{"compound": "PtPdNi₂Si₃Ge", "space_group": "Pm, no. 6", "method": "DFT (PBEsol)", "formation energy per atom [eV/atom]": -0.58}
{"compound": "Ti₅NiGa₄", "space_group": "P4/mmm, no. 123", "method": "DFT (PBEsol)", "remark": "without LO-TO splitting", "ω_max(Γ) [cm-1]": 270}
{"compound": "CaBiO₂I(100) slab", "space_group": "I4mm, no. 107", "system": "t_film = 9.9 Å", "method": "optB86b-vdW", "calculated direct gap Eg,dir [eV]": 0.542}
{"compound": "TiMnCu₄Ga₂", "space_group": "P4/mmm, no. 123", "system": "silver at the titanium position (AgTi), 1 out of 4", "method": "DFT (PBEsol)", "energy of substitution [eV]": 1.44}